[DFT (LDA)] hexagonal HfTiCSb (P63mc): DOS near EF (about ±0.2 eV) = 0.568 states/eV per atom
[DFT-HSE06] trigonal Mo3TiC2Ge2 (P3m1) (remark: doubtful): DOS near EF (about ±0.2 eV) = 0.348 states/eV per atom